Se adatom on free-standing monolayer SnSe (puckered)
functional: rev-vdW-DF2
remark: not checked against measurements
formation energy for q = 0 with μ_Se = E(bulk Se): 0.69 eV
energy of formation when neutral, tin-rich environment: 1.37 eV
energy of formation when neutral, selenium-rich environment: 0.69 eV

vacancy of Pt beside a vacancy of Se in free-standing monolayer 1T-PtSe2
functional: HSE06 hybrid DFT
remark: depends on the cell's size; a hybrid suits the metal reservoir poorly; not checked against measurements
formation energy when neutral (from fcc Pt and solid Se): 4.73 eV
energy of formation when neutral, platinum-rich environment: 3.96 eV
energy of formation when neutral, selenium-rich environment: 3.18 eV